Computed values

| compound | case | method | remark | result |
|---|---|---|---|---|
| V_In close to the interface of HfO2 and In-terminated InAs(001) | 6.7 Å into the InAs from interface 2, the lower cation-terminated (001) face of InAs against HfO2, at a site bonded to 4 As, Fermi level at the VBM of InAs, against tetragonal In | r2SCAN meta-GGA | one site in one model; the defect moves or rebonds away from this site; not checked against measurements | formation energy (charge +3) 3.01 eV; formation energy (charge +2) 3.30 eV; formation energy (charge +1) 2.75 eV; formation energy (charge 0) 3.30 eV |
| Hf(MeCp)2(NH) adsorbed on Hf/N-terminated HfN(100) | - | RPBE//rev-vdW-DF2 | the same calculation in rev-vdW-DF2 missed its lab check; an adsorbate's ring lies on the surface, and has nearly left its metal | formation energy (against Hf(s), CH4(g), NH3(g) and H2(g)) 12.45 eV |
| SiHI2 adsorbed on Si-terminated C54-TiSi2(111) precovered with 3.9 (Cp) per nm² | 1.82 nm² cell | optB88-vdW//rev-vdW-DF2 | the same calculation in rev-vdW-DF2 missed its lab check on clean surfaces; the layer rearranges into a higher form than its reference, and a lower one may exist; an adsorbed state may be short-lived; the layer has a lower arrangement that the search missed | formation energy (against HI(g), SiH4(g) and H2(g)) -1.35 eV |
| V_O defect in the interface region of HfO2 on GaAs(110) | 2.0 Å into the amorphous HfO2 from interface 1, the upper (110) face of GaAs against HfO2, at a site bonded to 3 Hf, Fermi level at the VBM of GaAs, against O2 molecules | HSE06 hybrid DFT | one site in one model; not checked against measurements | formation energy (charge +1) 5.77 eV; formation energy (charge 0) 6.28 eV; formation energy (charge -1) 7.78 eV; formation energy (charge -2) 8.61 eV |
| interstitial O near the interfaces of HfO2 on an interfacial SiO2 layer on Si(110) | 1.6 Å into the amorphous HfO2 from interface 3, the second interface of SiO2 with HfO2, bonded to 2 Hf + 1 O at charge 0, bonded to 3 Hf at charge -2, Fermi level at the VBM of Si, against O2 molecules | HISS | one site in one model; not checked against measurements | formation energy (charge 0) 1.24 eV |
| Mo(CH3NCH2)(N(CH3)2) adsorbed on Mo/Si-terminated tetragonal MoSi2(110) | - | r²SCAN+rVV10//rev-vdW-DF2 | the same calculation in rev-vdW-DF2 missed its lab check | formation energy (against Mo(s), CH4(g), NH3(g) and H2(g)) 3.21 eV |
| O interstitial near the amorphous Al2O3/amorphous In3GaZn2O8 interface | 7.3 Å into the amorphous In3GaZn2O8 from interface 2, bonded to 1 In + 1 O + 1 Zn at charge +2, bonded to 2 In + 2 Zn at charge -2, Fermi level at the VBM of amorphous In3GaZn2O8, against O2 molecules | HSE06 hybrid DFT | one site in one model; not checked against measurements | formation energy (charge +1) -0.45 eV; formation energy (charge 0) 0.59 eV; formation energy (charge -1) 2.64 eV; formation energy (charge -2) 4.07 eV |
| CHOH* on C6H6-precovered Mo(110), 1.7 C6H6 nm⁻² | 1.75 nm² cell | RPBE//rev-vdW-DF2 | the same calculation in rev-vdW-DF2 missed its lab check on clean surfaces | formation energy (against CH4(g), H2O(g) and H2(g)) 1.92 eV |
| interstitial H near the SiO2/Si0.75Ge0.25(110) interface, with Si0.75Ge0.25 strained to match Si | 0.4 Å into the amorphous SiO2 from interface 1, bonded to 1 Si at charge +1, bonded to 1 Si at charge -1, Fermi level at the VBM of Si0.75Ge0.25, against H2 molecules | r2SCAN meta-GGA | one site in one model; not checked against measurements | formation energy (charge +1) 0.72 eV; formation energy (charge 0) 1.44 eV |
| C at an interstitial site near the interface between (0001)-oriented 4H-SiC and its Al2O3 overlayer | 1.7 Å into the 4H-SiC from interface 2, the C face, (000-1), of 4H-SiC against Al2O3, bonded to 2 C at charge +2, bonded to 2 C + 1 Si at charge -2, Fermi level at the VBM of 4H-SiC, against graphite | r2SCAN meta-GGA | one site in one model; includes a wider rearrangement of the stack; the defect moves or rebonds away from this site; not converged with the cell's size; not checked against measurements | formation energy (charge +2) 1.08 eV; formation energy (charge +1) 2.31 eV; formation energy (charge 0) 2.59 eV; formation energy (charge -1) 3.87 eV; formation energy (charge -2) 6.19 eV |
| nitrogen substituting for oxygen near the interface of amorphous Al2O3 on amorphous InGa3Zn2O8 | 1.1 Å into the amorphous InGa3Zn2O8 from interface 1, at a site bonded to 2 Ga + 1 In, Fermi level at the VBM of amorphous InGa3Zn2O8, against N2 molecules and O2 molecules | r2SCAN meta-GGA | one site in one model; includes a wider rearrangement of the stack; not converged with the cell's size; an unsure charge correction; not checked against measurements | formation energy (charge +5) -0.65 eV |
| adsorbed O atom on O-precovered Rh(211), precoverage 5.6 × 10¹⁴ cm⁻² | 1.78 nm² cell | rev-vdW-DF2 | this method missed its lab check on clean surfaces; the layer rearranges into a higher form than its reference, and a lower one may exist | formation energy (against H2O(g) and H2(g)) 0.81 eV |
| interstitial Cl in amorphous In-Ga-Zn oxide (In:Ga:Zn = 4:2:3) | at a site where it rests at charge -1 as a chloride ion, with Cl bonded to Zn at 2.62 Å, In at 2.71 Å, Zn at 2.78 Å, In at 2.82 Å, In at 2.82 Å, Fermi level at the conduction band minimum, against ½Cl2 | r2SCAN meta-GGA | a learned potential made the glass; not checked against measurements; one site in one model; includes a lasting rearrangement of the glass | formation energy (charge -1) -1.50 eV |
| near-interface O interstitial in the o-Hf0.5Zr0.5O2(100)/a-SiO2 stack | 4.8 Å into the amorphous SiO2 from interface 1, bonded to 2 Si at charge 0, bonded to 2 Si at charge -2, Fermi level at the VBM of orthorhombic Hf0.5Zr0.5O2, against O2 molecules | r2SCAN meta-GGA | one site in one model; the defect moves or rebonds away from this site; its depth differs with its charge; not checked against measurements | formation energy (charge -1) 4.08 eV; formation energy (charge -2) 6.44 eV |
| F occupying the oxygen site in amorphous 3:1:1 In-Ga-Zn oxide | at an O site originally bonded to Ga at 1.87 Å, In at 2.18 Å, In at 2.25 Å, In at 2.30 Å, Fermi level at the conduction band minimum, against ½F2 and ½O2 | DD-PBE0 | a learned potential made the glass; not checked against measurements; one site in one model | formation energy (charge +1) -0.45 eV |
| atomic H adsorbed on Ni/Si-terminated NiSi(111) precovered with 5.2 I per nm² | 1.16 nm² cell | optB88-vdW//rev-vdW-DF2 | the same calculation in rev-vdW-DF2 missed its lab check on clean surfaces | formation energy (against H2(g)) -0.11 eV; change in adsorption energy from the clean surface (positive if weaker) 0.50 eV |
| missing oxygen atom in amorphous In-Ga-Zn oxide with In, Ga and Zn in the atomic ratio 1:3:6 | mean over 10 sites with 1 Ga + 3 Zn around the O site, Fermi level at the conduction band minimum, against ½O2 | HSE06 hybrid DFT | a learned potential made the glass; not checked against measurements | formation energy (charge +2) 3.91 eV |
| NiN adsorbed on Al-terminated NiAl(100) | - | r²SCAN+rVV10//rev-vdW-DF2 | the same calculation in rev-vdW-DF2 missed its lab check | formation energy (against Ni(s), NH3(g) and H2(g)) 0.37 eV |
| Al(CH3)Cp adsorbed on Al/Ru-terminated RuAl(110) | - | optB88-vdW//rev-vdW-DF2 | the same calculation in rev-vdW-DF2 missed its lab check; an adsorbate's ring lies on the surface, and has nearly left its metal; some starts fell apart, so it may be short-lived | formation energy (against Al(s), CH4(g) and H2(g)) 3.70 eV |
| O at an interstitial site near the interface between (11-20)-oriented 4H-SiC and its SiO2 overlayer | 0.6 Å into the amorphous SiO2 from interface 1, bonded to 2 Si at charge +2, bonded to 2 Si at charge -2, Fermi level at the VBM of 4H-SiC, against O2 molecules | r2SCAN meta-GGA | one site in one model; the defect moves or rebonds away from this site; not checked against measurements | formation energy (charge +2) -2.86 eV; formation energy (charge +1) -2.09 eV; formation energy (charge 0) -1.64 eV |
| Cl_O defect in a-Ga-Zn-O (Ga/Zn = 5/1) | at an O site originally bonded to Ga at 1.79 Å, Ga at 1.88 Å, Ga at 1.91 Å, Fermi level at the conduction band minimum, against ½Cl2 and ½O2 | DD-PBE0 | a learned potential made the glass; not checked against measurements; one site in one model | formation energy (charge +1) 3.98 eV |
| N_O near the SiO2/GaN polar-face interfaces | 0.7 Å into the amorphous SiO2 from interface 1, the Ga face, (0001), of GaN against SiO2, at a site bonded to 2 Ga + 1 Si, Fermi level at the VBM of GaN, against N2 molecules and O2 molecules | HSE06 hybrid DFT | one site in one model; not checked against measurements | formation energy (charge +1) 3.62 eV; formation energy (charge 0) 4.42 eV; formation energy (charge -1) 6.36 eV |
| interstitial hydrogen near the interface between HfO2 and Ge(001) | 0.4 Å into the Ge from interface 2, the lower (001) face of Ge against HfO2, bonded to 1 O at charge +1, bonded to 1 O at charge -1, Fermi level at the VBM of Ge, against H2 molecules | r2SCAN meta-GGA | one site in one model; its depth differs with its charge; not checked against measurements | formation energy (charge +1) -0.83 eV |
| F_i in a-In-Ga-Zn-O (In:Ga:Zn = 4:1:1) | at a site where it rests at charge -1 as a fluoride ion, with F bonded to In at 2.08 Å, In at 2.16 Å, In at 2.27 Å, Fermi level at the conduction band minimum, against ½F2 | r2SCAN meta-GGA | a learned potential made the glass; not checked against measurements; one site in one model | formation energy (charge -1) -2.77 eV |